At the DFT-HSE06 level, Zr2Ag3 (P4/nmm) (remark: doubtful: it includes the strain energy of another functional's geometry) shows a ΔEf of -0.1 eV atom⁻¹.